Relaxed structures from a DFT study of interstitial H in amorphous In-Hf-Zn oxide (In:Hf:Zn = 3:1:2)

They can include metastable forms and reference structures, such as a clean host or a free molecule. Learned potentials proposed many of the starting structures, and made any amorphous part.

A periodic cell (HHf10In30O85Zn20, charge -1), relaxed in r2SCAN:
146
Lattice="12.2085 0 0 0 12.2085 0 0 0 12.2085" pbc="T T T"
O 5.543 6.325 0.122
O 5.029 10.892 0.052
O 11.623 11.125 0.147
O 9.792 0.95 0.426
O 7.207 1.866 0.617
Zn 8.932 5.579 0.622
O 6.779 8.884 0.586
O 0.425 8.339 0.703
O 4.353 1.176 0.774
Zn 3.528 2.977 0.913
Zn 0.425 3.724 0.886
O 2.411 11.494 0.909
Zn 7.992 0.031 1.027
O 1.18 5.584 1.074
O 9.431 8.933 1.475
In 2.293 9.403 1.503
O 5.256 3.758 1.624
O 0.331 1.067 1.835
O 7.814 4.647 1.895
In 11.141 10.014 1.933
Hf 4.837 11.815 1.937
Hf 5.9 5.695 2.02
O 10.224 6.071 2.194
O 6.787 11.256 2.224
Hf 10.575 1.211 2.273
O 11.394 3.307 2.343
O 4.429 9.584 2.291
In 0.045 6.882 2.43
Hf 6.904 2.881 2.601
Hf 6.574 9.27 2.635
O 7.083 7.244 2.67
O 8.859 2.192 2.817
O 2.522 3.252 2.782
Zn 2.511 5.25 2.773
O 4.116 6.278 2.826
O 0.796 10.444 2.849
Zn 1.606 12.197 2.795
O 10.039 11.561 2.924
Zn 9.862 4.33 3.038
O 5.691 1.268 3.163
O 1.912 8.045 3.158
In 9.175 7.584 3.254
O 3.496 12.184 3.402
Zn 3.82 2.017 3.501
O 11.197 8.402 3.536
O 0.773 5.345 3.729
In 0.629 2.896 3.888
O 6.111 4.63 3.856
O 8.196 9.382 3.941
In 3.848 8.056 3.97
O 11.074 1.509 4.347
O 5.656 8.998 4.503
O 1.457 0.943 4.638
In 0.73 9.343 4.638
O 7.223 2.673 4.827
O 9.485 4.153 4.922
In 9.44 10.759 4.859
Zn 4.586 4.284 5.002
In 9.191 2.01 5.069
O 8.454 6.832 5.282
In 6.133 1.016 5.358
O 4.185 2.299 5.409
O 2.693 10.002 5.438
In 7.501 4.896 5.467
In 3.062 12.081 5.485
Zn 7.207 8.398 5.579
O 11.454 10.77 5.569
O 8.261 0.12 5.729
Zn 12.069 0.505 5.664
In 0.848 5.565 5.786
O 0.669 3.394 5.9
O 2.945 4.884 5.866
O 4.033 7.385 5.923
O 0.672 7.75 5.951
O 5.032 11.622 6.173
O 5.57 5.084 6.546
O 9.166 9.212 6.478
In 4.369 9.417 6.728
In 2.466 2.93 6.891
Zn 10.037 4.023 6.928
O 11.205 5.562 6.858
In 9.887 7.206 6.906
O 9.909 2.01 7.12
O 6.355 8.828 7.338
O 2.858 0.87 7.417
O 8.066 4.223 7.439
Hf 3.758 6.113 7.427
O 6.384 1.672 7.505
O 0.111 0.489 7.579
Zn 11.271 10.739 7.551
O 1.633 6.054 7.864
Hf 0.996 8.11 7.902
In 8.368 0.802 8.045
In 5.962 3.669 8.024
O 3.148 8.16 8.113
O 0.866 10.147 8.066
In 5.001 0.197 8.223
In 8.191 9.824 8.172
O 3.791 3.831 8.35
O 11.261 8.019 8.323
O 3.583 10.85 8.524
O 9.739 11.279 8.561
O 6.962 11.455 8.642
O 0.974 3.219 8.748
Zn 0.088 5.06 8.661
O 8.867 6.751 8.699
Hf 1.651 11.956 8.742
In 11.316 1.989 8.8
O 5.121 6.309 8.987
O 10.579 4.012 9.079
Zn 6.232 7.856 9.102
In 8.521 4.861 9.461
O 9.261 1.438 9.895
O 6.65 4.026 9.964
Zn 10.346 7.369 9.968
O 7.646 8.983 9.973
In 3.155 9.185 9.956
O 2.436 1.048 10.146
O 1.235 8.113 10.06
O 12.013 0.468 10.182
In 2.517 3.226 10.174
O 5.354 0.541 10.288
O 5.135 9.022 10.312
O 11.958 6.009 10.593
O 1.846 10.759 10.57
In 4.963 5.177 10.738
O 2.739 5.409 10.728
O 10.339 9.344 10.736
In 6.395 10.771 10.66
In 10.075 11.795 10.778
Zn 11.045 4.358 11.021
In 0.138 9.574 11.136
O 4.324 3.278 11.25
O 9.142 4.213 11.428
In 3.612 12.116 11.396
O 9.058 6.938 11.514
Zn 5.747 2.035 11.588
Zn 8.763 2.346 11.636
Hf 1.511 6.656 11.552
O 8.265 11.057 11.666
H 11.595 3.116 11.824
Hf 8.595 8.832 11.872
In 0.83 0.621 12.056
O 3.028 8.157 12.078
O 1.757 2.655 12.174
Zn 5.041 8.263 12.17

A periodic cell (HHf10In30O85Zn20, charge -1), relaxed in HSE06:
146
Lattice="12.2085 0 0 0 12.2085 0 0 0 12.2085" pbc="T T T"
O 5.04 10.931 0.059
O 11.566 11.099 0.118
O 5.44 6.312 0.151
O 9.777 0.943 0.465
O 7.199 1.849 0.637
Zn 8.903 5.545 0.625
O 6.773 8.872 0.56
O 0.437 8.323 0.683
O 4.332 1.163 0.789
Zn 3.507 2.967 0.908
Zn 0.48 3.714 0.94
O 2.352 11.47 0.858
Zn 8.011 0 1.017
O 1.159 5.603 1.061
O 9.434 8.902 1.442
In 2.288 9.405 1.489
O 0.301 1.017 1.816
O 5.159 3.721 1.764
O 7.675 4.632 1.772
In 11.098 10.03 1.93
Hf 4.87 11.811 1.949
Hf 5.86 5.68 2.033
O 10.198 6.025 2.214
O 6.808 11.235 2.215
Hf 10.573 1.225 2.305
O 4.432 9.605 2.273
O 11.492 3.271 2.426
In 0.041 6.898 2.412
Hf 6.929 2.896 2.612
O 7.079 7.226 2.646
Hf 6.584 9.249 2.609
O 8.921 2.32 2.828
O 2.474 3.238 2.807
Zn 2.484 5.237 2.819
O 0.757 10.433 2.828
Zn 1.604 12.171 2.775
O 4.094 6.256 2.903
O 10.007 11.566 2.925
Zn 10.027 4.326 3.149
O 1.934 8.085 3.138
O 5.744 1.243 3.175
In 9.168 7.575 3.225
O 3.49 0.027 3.367
Zn 3.89 2.062 3.448
O 11.19 8.387 3.503
O 0.752 5.419 3.737
O 6.175 4.657 3.884
O 8.213 9.37 3.91
In 0.674 2.783 3.953
In 3.846 8.068 3.977
O 11.057 1.448 4.39
O 5.668 8.98 4.458
In 0.735 9.348 4.614
O 1.412 0.851 4.657
O 7.256 2.674 4.832
In 9.409 10.767 4.854
O 9.521 4.158 4.991
Zn 4.623 4.307 5.014
In 9.21 2.023 5.111
O 8.467 6.835 5.279
In 6.148 1.041 5.366
O 4.2 2.324 5.374
O 2.716 10.032 5.401
In 7.53 4.905 5.49
In 3.092 12.108 5.456
Zn 7.197 8.41 5.567
O 11.406 10.686 5.598
O 8.268 0.129 5.733
Zn 12.033 0.387 5.716
In 0.866 5.572 5.778
O 0.723 3.411 5.903
O 2.966 4.899 5.874
O 4.042 7.423 5.932
O 0.747 7.76 5.92
O 5.046 11.656 6.159
O 9.085 9.223 6.471
O 5.59 5.102 6.57
In 4.336 9.456 6.735
In 2.5 2.942 6.913
O 11.244 5.612 6.885
In 9.885 7.222 6.874
Zn 10.048 4.057 6.991
O 9.891 2.016 7.152
O 6.314 8.858 7.327
O 2.901 0.886 7.398
Hf 3.773 6.129 7.411
O 6.396 1.688 7.519
O 8.074 4.271 7.465
O 0.168 0.561 7.593
Zn 11.172 10.335 7.582
O 1.65 6.076 7.854
Hf 1.03 8.119 7.869
In 5.984 3.681 8.035
O 0.928 10.16 7.997
In 8.384 0.787 8.056
O 3.144 8.187 8.108
In 5.002 0.216 8.22
O 11.226 8.269 8.156
In 8.141 9.842 8.17
O 3.821 3.822 8.362
O 3.606 10.855 8.491
O 9.743 11.233 8.57
Zn 0.13 5.041 8.662
O 9.012 6.723 8.7
O 6.956 11.476 8.654
Hf 1.654 11.958 8.7
In 11.344 1.983 8.787
O 1.011 3.23 8.762
O 5.074 6.347 9.008
O 10.605 3.984 9.076
Zn 6.141 7.919 9.093
In 8.534 4.892 9.495
O 9.232 1.412 9.907
Zn 10.411 7.382 9.934
In 3.126 9.212 9.938
O 6.648 4.115 9.95
O 1.202 8.116 10.029
O 7.617 8.971 9.952
O 2.442 1.032 10.135
O 11.983 0.498 10.206
In 2.535 3.201 10.188
O 5.337 0.534 10.288
O 5.098 9.078 10.325
O 11.943 6.037 10.547
O 1.814 10.756 10.533
In 4.936 5.189 10.73
O 2.713 5.389 10.739
O 10.361 9.239 10.731
In 6.393 10.787 10.671
In 10.062 11.809 10.761
Zn 11.054 4.37 11.013
In 0.137 9.571 11.148
O 4.34 3.289 11.266
O 9.161 4.187 11.416
In 3.596 12.118 11.407
Hf 1.504 6.669 11.54
O 8.981 6.887 11.493
Zn 5.721 1.997 11.625
O 8.279 11.033 11.64
Zn 8.758 2.331 11.653
Hf 8.59 8.785 11.835
H 11.61 3.165 11.885
In 0.799 0.605 12.048
O 3.001 8.178 12.041
O 1.757 2.622 12.168
Zn 5.024 8.26 12.156

A periodic cell (HHf10In30O85Zn20, charge -1), relaxed in r2SCAN:
146
Lattice="12.2085 0 0 0 12.2085 0 0 0 12.2085" pbc="T T T"
O 10.328 1.191 0.141
O 5.657 6.289 0.141
O 5.418 11.465 0.185
O 12.002 11.225 0.371
O 7.176 1.842 0.483
Zn 9.03 5.599 0.587
O 6.815 8.996 0.603
O 0.458 8.317 0.713
Zn 7.363 12.15 0.94
O 2.853 11.074 1.015
O 3.772 1.168 1.064
Zn 3.836 3.047 1.073
O 1.253 5.633 1.13
Zn 0.83 3.615 1.263
O 5.518 3.82 1.482
O 9.501 9.011 1.513
In 2.38 9.148 1.566
O 0.557 1.288 1.718
O 7.984 4.593 1.921
In 11.248 10.01 1.974
Hf 6.031 5.715 2.087
Hf 4.69 11.793 2.087
Hf 10.676 1.191 2.168
O 10.27 6.114 2.195
O 11.352 3.333 2.31
Zn 1.676 12.074 2.28
In 0.041 6.878 2.435
O 4.516 9.51 2.366
O 2.491 3.459 2.501
O 6.697 11.249 2.509
Hf 6.943 2.815 2.567
O 7.239 7.237 2.6
O 8.89 1.998 2.67
Hf 6.593 9.257 2.694
Zn 2.544 5.452 2.806
Zn 9.771 4.346 2.925
O 4.25 6.304 2.891
O 0.916 10.398 2.895
O 10.164 11.592 2.892
O 5.596 1.32 3.065
O 1.946 7.86 3.203
In 9.249 7.599 3.299
O 3.257 0.034 3.504
O 11.267 8.402 3.578
Zn 3.324 2.049 3.682
O 0.768 5.351 3.802
O 6.175 4.597 3.854
O 8.253 9.339 3.97
In 0.374 3.16 4.056
In 3.884 8.051 4.116
O 11.203 1.46 4.272
O 5.766 8.826 4.553
O 7.307 2.609 4.723
In 0.769 9.373 4.7
O 9.547 4.046 4.83
In 9.417 10.761 4.824
O 1.703 1.743 4.934
In 9.244 1.881 4.949
Zn 4.595 4.375 5.019
In 6.009 1.097 5.25
O 8.455 6.719 5.343
O 2.946 9.687 5.309
O 4.283 2.441 5.359
Zn 0.112 0.453 5.485
In 7.555 4.769 5.52
In 2.991 11.875 5.529
O 11.357 10.751 5.554
H 1.281 11.404 5.588
O 8.249 0.104 5.696
Zn 7.241 8.295 5.661
O 2.849 4.826 5.909
In 0.838 5.736 5.858
O 4.038 7.241 6.045
O 0.253 3.654 6.067
O 0.658 7.86 6.081
O 4.999 11.655 6.084
O 9.059 9.114 6.528
Zn 10.492 3.931 6.573
O 5.577 5.077 6.579
In 2.347 2.869 6.761
O 11.151 5.699 6.944
In 4.346 9.27 6.872
O 9.957 2.006 6.997
In 9.732 7.171 7.091
O 6.321 1.654 7.419
O 6.327 8.778 7.442
O 0.219 0.48 7.458
O 2.911 0.885 7.513
O 7.985 3.973 7.465
Zn 11.277 10.897 7.509
Hf 3.726 6.029 7.559
In 8.304 0.906 7.907
O 1.574 6.068 7.945
In 5.902 3.622 8.026
In 4.951 0.182 8.136
Hf 0.881 8.118 8.067
O 3.092 8.08 8.246
In 8.115 9.898 8.151
O 0.797 10.159 8.154
O 3.769 3.862 8.367
O 3.558 10.771 8.434
O 9.649 11.376 8.41
O 11.159 7.982 8.535
In 11.394 1.943 8.579
O 1.039 3.158 8.573
Zn 0.064 5.008 8.643
O 6.897 11.511 8.662
Hf 1.688 11.942 8.764
O 8.806 6.476 8.864
O 10.702 3.856 9.12
O 5.159 6.291 9.097
Zn 6.311 7.816 9.227
In 8.63 4.467 9.398
O 9.031 1.509 9.826
O 11.857 0.32 9.951
O 7.702 9.021 9.99
In 3.17 9.152 10.038
In 2.435 3.286 10.111
O 6.592 3.788 10.06
Zn 10.331 7.087 10.059
O 5.123 0.622 10.201
O 1.18 8.181 10.186
O 2.144 1.129 10.381
O 5.156 9.124 10.431
O 11.989 5.912 10.62
O 1.982 10.8 10.585
In 6.368 10.849 10.632
In 9.899 11.86 10.579
O 2.74 5.405 10.708
In 4.934 5.128 10.82
O 10.345 9.741 10.87
Zn 11.255 4.127 11.074
Zn 5.891 2.188 11.194
In 0.176 9.73 11.212
O 4.164 3.222 11.342
In 3.533 0.024 11.532
O 9.353 4.163 11.462
O 0.627 3.124 11.595
Hf 1.482 6.627 11.569
O 9.209 7.083 11.635
Zn 8.814 2.299 11.69
O 8.214 11.2 11.693
In 0.353 0.978 11.817
Hf 8.672 8.969 11.917
O 3.122 8.025 12.07
Zn 5.149 8.177 12.197

A periodic cell (HHf10In30O85Zn20, charge -1), relaxed in HSE06:
146
Lattice="12.2085 0 0 0 12.2085 0 0 0 12.2085" pbc="T T T"
O 10.322 1.179 0.154
O 5.633 6.28 0.157
O 5.413 11.479 0.177
O 12.069 11.219 0.384
O 7.164 1.844 0.483
Zn 9.038 5.607 0.575
O 6.829 8.996 0.604
O 0.469 8.314 0.711
Zn 7.345 12.146 0.925
O 2.869 11.046 1.011
O 3.742 1.151 1.06
Zn 3.861 3.026 1.068
O 1.236 5.642 1.132
Zn 0.839 3.595 1.276
O 5.518 3.825 1.51
O 9.52 9.034 1.503
In 2.384 9.132 1.565
O 0.548 1.282 1.707
O 7.983 4.592 1.907
In 11.262 10.022 1.969
Hf 6.042 5.71 2.102
Hf 4.682 11.785 2.082
Hf 10.683 1.201 2.183
O 10.27 6.117 2.209
Zn 1.672 12.054 2.243
O 11.363 3.334 2.337
In 0.04 6.874 2.437
O 4.526 9.495 2.361
O 2.5 3.468 2.475
O 6.683 11.246 2.501
Hf 6.947 2.807 2.566
O 7.257 7.239 2.59
O 8.897 2.009 2.674
Hf 6.603 9.257 2.693
Zn 2.536 5.454 2.795
Zn 9.76 4.344 2.927
O 4.261 6.274 2.94
O 0.922 10.382 2.901
O 10.191 11.594 2.897
O 5.595 1.319 3.054
O 1.968 7.853 3.194
In 9.257 7.618 3.278
O 3.245 0.043 3.499
O 11.277 8.396 3.562
Zn 3.275 2.052 3.675
O 0.765 5.357 3.817
O 6.213 4.604 3.868
O 8.274 9.347 3.967
In 0.338 3.179 4.092
In 3.896 8.04 4.124
O 11.19 1.465 4.288
O 5.781 8.794 4.533
O 7.309 2.59 4.72
In 0.769 9.358 4.693
O 9.536 4.035 4.836
In 9.434 10.767 4.819
O 1.68 1.771 4.936
In 9.239 1.878 4.966
Zn 4.601 4.415 5.019
In 5.958 1.153 5.239
O 4.259 2.485 5.33
O 2.966 9.675 5.311
O 8.459 6.715 5.362
Zn 0.12 0.449 5.479
In 7.563 4.777 5.526
In 3.002 11.847 5.512
O 11.366 10.735 5.554
H 1.301 11.386 5.611
O 8.304 0.097 5.709
Zn 7.244 8.294 5.665
O 2.838 4.832 5.93
In 0.839 5.745 5.867
O 0.244 3.67 6.089
O 4.025 7.239 6.059
O 0.676 7.868 6.084
O 5 11.706 6.056
Zn 10.477 3.949 6.577
O 5.579 5.081 6.593
O 9.037 9.099 6.55
In 2.365 2.872 6.753
O 11.154 5.716 6.943
In 4.313 9.24 6.896
O 9.955 2.013 7.017
In 9.724 7.168 7.106
O 6.317 1.661 7.418
O 6.299 8.793 7.442
O 0.236 0.466 7.454
O 2.921 0.889 7.5
O 7.98 3.979 7.459
Zn 11.275 10.898 7.512
Hf 3.72 6.017 7.571
In 8.302 0.903 7.901
O 1.569 6.079 7.949
In 5.906 3.625 8.024
In 4.955 0.177 8.116
Hf 0.87 8.118 8.076
In 8.098 9.906 8.15
O 0.793 10.159 8.171
O 3.082 8.077 8.272
O 3.78 3.863 8.371
O 3.56 10.768 8.402
O 9.634 11.376 8.405
In 11.445 1.95 8.536
O 11.151 7.991 8.533
O 1.068 3.158 8.569
Zn 0.068 5 8.634
O 6.884 11.508 8.655
Hf 1.712 11.933 8.752
O 8.844 6.427 8.868
O 10.713 3.823 9.115
O 5.141 6.297 9.117
Zn 6.275 7.843 9.225
In 8.639 4.431 9.39
O 8.934 1.495 9.844
O 11.82 0.36 9.947
O 6.59 3.797 10.044
O 7.701 9.023 9.98
In 2.444 3.275 10.116
Zn 10.339 7.058 10.056
In 3.163 9.142 10.053
O 5.102 0.604 10.184
O 1.169 8.187 10.195
O 2.134 1.119 10.379
O 5.146 9.145 10.441
O 11.998 5.901 10.608
O 2.002 10.797 10.572
In 6.357 10.862 10.623
In 9.868 11.884 10.551
O 2.735 5.387 10.727
In 4.93 5.128 10.826
O 10.356 9.795 10.888
Zn 11.266 4.116 11.06
Zn 5.898 2.178 11.16
In 0.18 9.736 11.216
O 4.176 3.221 11.332
O 9.361 4.162 11.45
In 3.525 0.022 11.531
O 0.63 3.114 11.604
Hf 1.478 6.626 11.571
O 9.227 7.107 11.64
Zn 8.813 2.3 11.706
O 8.196 11.204 11.671
In 0.325 0.982 11.81
Hf 8.681 8.991 11.907
O 3.118 8.023 12.062
Zn 5.159 8.177 12.201
